Calculations on cubic Ta-Co compound TaCo in No. 221 with PBEsol (remark: not the ground state) yield a C12 of 167.8 GPa, a C44 of 69.20 GPa, a largest local magnetic moment (spin contribution) of 1.298 μ_B, a νH of 0.435, a longitudinal wave speed cL in a polycrystal of 3.748 km s⁻¹ and a transverse sound velocity vt of the polycrystalline aggregate of 1.275 km s⁻¹.
Calculations on CoGa2S4 in I-4 (spins parallel) with PBEsol+U yield a net spin moment of 0.43 μB/atom.
Calculations on CsCl-type NiHf with mBEEF yield an average volume per atom of 15.4 Å³/atom.
Calculations on tetragonal Fe2CrCSn in No. 123 with PET-OMat-S (machine-learned potential) yield a C44 of 75.71 GPa and a νH of 0.223.
Experimentally, Pd (cubic, Fm-3m) has a bulk modulus of 193.06 GPa (298 K). With r2SCAN, we obtain for dhcp palladium (remark: doubtful: the differences between the cells may be largely numerical noise or rounding) a K0 of 186 GPa.
Calculations on NaAlAsH in P63mc with LDA yield a K0 of 40 GPa.
With GLLB-SC, we obtain for triclinic Al3GaP4S12Se4 in No. 1 (-0.5% (001) biaxial strain) a calculated energy gap of 3.61 eV.
Calculations on cubic hafnium cobalt carbide Hf2Co6C in No. 225 with PBEsol yield a D(E) averaged from about 0.2 eV below to about 0.2 eV above EF of 0.552 states/eV per atom, a degree of spin polarisation around EF of -32.60 %, a Voigt–Reuss–Hill shear modulus of 112.7 GPa, an E_Hill of 291.8 GPa, a C12 of 178.0 GPa and a C44 of 132.7 GPa.
Calculations on rhombohedral mercury cadmium zinc telluride HgCd3Zn4Te8 in No. 160 (+1.2% [0001]/[1-100] shear strain) with HSE06 yield a calculated energy gap of 1.36 eV.
With WC, we obtain for GdSH in P4/nmm (at 6 GPa) a largest local magnetic moment (spin contribution) of 6.943 μ_B.
With MACE-MPA-0 (machine-learned potential), we obtain for cubic barium scandium gold sulfide Ba2ScAuS6 in No. 225 a Voigt–Reuss–Hill shear modulus of 18.50 GPa, an E_Hill of 50.29 GPa, a C11 of 97.01 GPa, a C12 of 40.69 GPa, a C44 of 13.88 GPa and a νH of 0.359.
Calculations on monoclinic scandium aluminum nitride Sc3AlN4 in No. 12 with r2SCAN yield a total energy with respect to the P2/m-ordered phase of -11.52 meV per atom.
With r2SCAN, we obtain for monoclinic Nb-Ir-Pt compound Nb4Ir3Pt in No. 10 (at a pressure of 7.5 GPa) a calculated energy gap of 0.00 eV.
Calculations on orthorhombic La-Y-Mn-Sn compound La2YMn4Sn4 in No. 71 with HSE06 (remark: not the ground state) yield a D(E) averaged from about 0.4 eV below to about 0.4 eV above EF of 0.493 states/eV per atom, a degree of spin polarisation around EF of -66.13 % and a largest local magnetic moment (spin contribution) of 4.095 μ_B.
Calculations on W2Co3Ni3 in R32 (+1.5% biaxial strain in the (0001) plane) with EAM (force field) yield a strain energy per atom of 4.822 meV per atom and a mean in-plane stress (negative in compression) of 4.040 GPa.
Calculations on trigonal zirconium vanadium molybdenum nitride ZrVMo2N4 in No. 156 with PBEsol yield a D(E) averaged from about 0.2 eV below to about 0.2 eV above EF of 0.452 states/eV per atom.
With LDA (VWN), we obtain for tetragonal copper peroxide (CuO2) in No. 141 (remark: doubtful: it includes the strain energy of another functional's geometry) a relative total energy (Cmcm phase taken as zero) of 11.95 meV per atom.
With PBEsol, we obtain for rhombohedral lanthanum aluminate (+4.5% [0001]/[11-20] shear strain) a direction-averaged hole mass mh (harmonic mean) of 1.375 m₀, a median of the optical transition energies of 8.855 eV, a strain energy per atom of 6.413 meV per atom and a tangential stress of 4.581 GPa.
With PET-OMat-S (machine-learned potential), we obtain for trigonal In2AlN2As in No. 156 (remark: without LO-TO splitting) an ω_max(Γ) of 716 cm⁻¹.
With r2SCAN, we obtain for cubic Co3BSn in No. 221 (+1.5% [001]/[110] shear strain) a mean nearest-neighbour (NN) spacing of 2.071 Å, a smallest first-neighbour distance of boron of 1.915 Å and a longest B–neighbour distance in the first coordination sphere of 1.915 Å.
With r2SCAN, we obtain for rhombohedral titanium platinum nickel germanide Ti5Pt4NiGe5 in No. 160 (at a pressure of 1.5 GPa) a calculated energy gap of 0.92 eV.
With PBEsol, we obtain for monoclinic Cs4NaLiB2P4 in No. 8 an E_form of -0.40 eV per atom.
Calculations on triclinic vanadium chromium boride VCrB2 in No. 2 with LDA (remark: doubtful: it includes the strain energy of another functional's geometry) yield an E_form of -0.76 eV per atom.
With r2SCAN, we obtain for orthorhombic barium strontium titanium oxide Ba5SrTi4O14 in No. 38 (at a pressure of 1.5 GPa) an a of 5.628 Å, a cell length b of 5.628 Å, a lattice parameter c of 21.08 Å, a crystallographic density Dx of 5.916 g/cm^3, a mean nearest-neighbour (NN) spacing of 2.157 Å and a smallest first-neighbour distance of barium of 2.662 Å.